Q: What does r2SCAN+rVV10 give for C₁₁H₁₅Cl₂NO₆ [P-1]?
A: The distance between the nearest hydrogen and oxygen atoms is 0.98 angstrom, the distance between the nearest hydrogen and nitrogen atoms is 1.03 angstrom, the distance between the nearest carbon and hydrogen atoms is 1.09 angstrom, the distance between the nearest carbon and oxygen atoms is 1.23 angstrom, the nearest-neighbour C–C distance is 1.37 angstrom and the distance between the nearest carbon and chlorine atoms is 1.73 angstrom.

Task: estimate the r2SCAN+rVV10 result for RaIn2Po4 [I422].
Answer: distance between the nearest indium and polonium atoms 2.91 angstrom and distance between the nearest radium and polonium atoms 3.74 angstrom

Q: What does DFT (r2SCAN) give for CaAsS₃ [P2₁/c]?
A: The distance between the nearest arsenic and sulfur atoms is 2.15 angstrom and the distance between the nearest calcium and sulfur atoms is 2.90 angstrom.

Q: What does DFT (r2SCAN) give for Sr₂Pt₇Ga₁₂ [P-6]?
A: The distance between the nearest platinum and gallium atoms is 2.53 angstrom, the distance between the nearest strontium and gallium atoms is 3.20 angstrom and the distance between the nearest strontium and platinum atoms is 3.24 angstrom.